Calculated properties

1. α-Ga2O3 (R-3c) with Ce/(Ce+Ga) = 3.12% (1.3×10²¹ cm⁻³), periodic array of neutral dopants, at the undoped r2SCAN lattice, no spin-orbit coupling: LAK on r²SCAN geometries (remark: not checked against measurements; dopant states pin the Fermi level, so the carrier count is an estimate; the valence band edge is ill-defined) mean energy of the third-lowest majority-spin Ce f level in the conduction band (above the valence band edge) 6.39 eV, bottom of the third-lowest majority-spin Ce f level in the conduction band (above the valence band edge) 6.36 eV, top of the third-lowest majority-spin Ce f level in the conduction band (above the valence band edge) 6.42 eV, filling of the third-lowest majority-spin Ce f level in the conduction band 0.0 %, share on Ce of the third-lowest majority-spin Ce f level in the conduction band 95 %